A Se_S center in Y6ZnTe3S2 in C2/m, No. 12 (on 1 of 6 sublattice sites) was studied in PBEsol, where its substitution energy equals 0.5 eV.
Within HSE12s, NiCu2Sn4(0001) in R-3m, No. 166 (film thickness 8.8 Å) (remark: doubtful: it includes the strain energy of another functional's geometry) is found to have a surface energy of 0.8 J/m2.
Within r2SCAN, Y5Ag(110) in P4/mmm, No. 123 (film thickness 5.0 Å) is found to have a density of states within about 0.2 eV of the Fermi level of 2.009 states/eV per atom.
Within HSE06, a neutral H_i center in Nb4Ru in P-1, No. 2 (35-atom supercell, Ru-rich conditions) (remark: doubtful: it includes the strain energy of another functional's geometry) is found to have a formation energy of -0.3 eV.